Simulation summary

## Mg2HfPb (P4/mmm), +2.25% shear strain between [100] and [001]
HSE06 results
theoretical band gap: 0.0 eV

## rhombohedral Ba2LaRuO6 (R-3, no. 148), uniaxially strained by +3% along [0001], zero transverse strain
HSE06 results
theoretical band gap: 2.3 eV

## cubic TaFe4Cd (F-43m, no. 216)
PBEsol+SOC results
theoretical band gap: 0.0 eV

## rhombohedral HfNb3O6 (R-3, no. 148)
HSE06 results
theoretical band gap: 2.0 eV